Simulation summary

We ran optB88-vdW//rev-vdW-DF2 on Al(CH3)ClI* on Al/Cu-terminated θ-CuAl2(101) (remark: the same calculation in rev-vdW-DF2 missed its lab check) and found that its E_ads (negative if bound) is -1.60 eV and its ΔE_form, energy zero set by solid Al and CH4, HCl, HI and H2 gases is -3.24 eV.
We ran DD-r2SCAN on Ca on Ga's site next to F on N's site in wurtzite GaN (P63mc) (in its lowest form at each charge) (remark: not checked against measurements) and found that its lowest principal value of the elastic dipole tensor for q = +1, E_F = E_VBM (positive = expansive) is 12.4 eV, its middle of the three eigenvalues of the elastic dipole P, charge state q = +1, Fermi level pinned at the VBM, P > 0 for expansion is 19.3 eV and its elastic dipole tensor, max. principal value (q = +1, E_F at VBM, > 0 for expansion) is 20.7 eV.